Simulation summary

formula, case, functional, remark, result
reaction Ir(Me-amd)(CO)2* → Ir(CO)2* + Me-amd* on Ir(111) precovered with 7.4 Si per nm², "1.61 nm² cell, Me-amd: N,N'-dimethylacetamidinate", harmonic transition-state theory on optB88-vdW//rev-vdW-DF2, "the same calculation in rev-vdW-DF2 missed its lab check on clean surfaces' barriers; the surface itself rearranges; the barrier may be far too high, as the path may not begin at the reactant's lowest pose; the path may rise further; only an estimate, as no saddle converged; may be too fast, as any rise to the separated fragments isn't counted", base-10 logarithm of the forward reaction rate constant in s⁻¹ at 200 °C -1.1; base-10 logarithm of the forward reaction rate constant in s⁻¹ at 300 °C 1.5; base-10 logarithm of the forward reaction rate constant in s⁻¹ at 400 °C 3.3
elementary step Rh(CF3C(O)CC(CF3)O)(CO)2* → Rh(CO)2* + CF3C(O)CC(CF3)O* over the Rh(100) slab, -, harmonic transition-state theory on rev-vdW-DF2, "this method missed its lab check on barriers; only an estimate, as no saddle converged", "base-10 logarithm of the forward reaction rate constant in s⁻¹ at 200 °C 7.0; base-10 logarithm of the forward reaction rate constant in s⁻¹ at 300 °C 8.1; base-10 logarithm of the forward reaction rate constant in s⁻¹ at 400 °C 8.8; log10(k_rev/s⁻¹) at 300 °C, per site at unit coverages 3.7"
Langmuir–Hinshelwood step cyclo[C(C(CH)(CH3))CHCHC(CH3)(O)CHCH](a) + O(a) → cyclo[C(C(CH)(CH3))CCHC(CH3)(O)CHCH](a) + OH(a) over Ru(10-11), -, harmonic transition-state theory on r2SCAN+rVV10//rev-vdW-DF2, the same calculation in rev-vdW-DF2 missed its lab check on barriers, "log₁₀(k_1/s⁻¹), forward step, per site with θ = 1 for each adsorbed reactant, T = 200 °C -3.6; log₁₀(k_1/s⁻¹), forward step, per site with θ = 1 for each adsorbed reactant, T = 300 °C -0.6"
the reaction Ni(CH2CHCH2)2* + H* → Ni(CH2CHCH2)* + CH3CHCH2* on Al/Ni-terminated NiAl(110) precovered with 10.7 H per nm², 0.94 nm² cell, harmonic transition-state theory on rev-vdW-DF2, "this method missed its lab check on clean surfaces' barriers; the layer rearranges into a higher form than its reference, and a lower one may exist; may be too fast, as any rise to the separated fragments isn't counted", "log₁₀(k_1/s⁻¹), forward step, per site with θ = 1 for each adsorbed reactant, T = 200 °C 3.9; log₁₀(k_1/s⁻¹), forward step, per site with θ = 1 for each adsorbed reactant, T = 300 °C 5.7; log₁₀(k_1/s⁻¹), forward step, per site with θ = 1 for each adsorbed reactant, T = 400 °C 6.9"